First-principles data

formula; space group; system; functional; remark; conduction band minimum below the vacuum level [eV]; lab value
CdI2-type HfSe₂; -; sheet, 2 layers; HSE06@PBE; -; 4.7; -
theta-Al₂O₃; -; (001)-oriented surface, 16.3 Å film; LDA; -; 3.9; Al2O3 (phase not stated): electron affinity = 1.92 eV
AlN; F-43m; (110) surface, 15.6 Å film; PBE+D3; -; 2.9; AlN (P63mc): electron affinity = 1.9 eV
Y₂O₃; #167; (0001)-oriented surface, 14.9 Å film; PBEsol; -; 1.1; Y2O3 (Ia-3): electron affinity = 1.84 eV
SiO₂; #33; (010)-oriented surface, 14.2 Å film; LDA; -; 4.1; SiO2 (amorphous): electron affinity = 0.9 eV (298 K)
Janus SnSSe; #156; sheet, 3 layers; PBE+D3(BJ); doubtful; 5.7; -
BN; -; Si substitutional on B (Si_B) in a sheet, 25% Si; LDA; doubtful; 3.8; -
ordered ZnSe₀.₅Te₀.₅; #156; (112̄0)-oriented surface, 6.3 Å film; PBE+D3(BJ); -; 3.6; -
SC16 GaAs; -; (001)-oriented surface, 7.1 Å film; LDA; -; 4.1; GaAs (F-43m): electron affinity = 4.07 eV (p-type)
BiSbSeTe₂; #160; sheet, 1 layer; HSE06; doubtful; 4.6; -
NbNaO₃; -; (10-11) film, about 9 Å thick; PBEsol; -; 2.7; -
GeBi2Te4; R3m; sheet, 1 layer; HSE06; doubtful; 5.0; -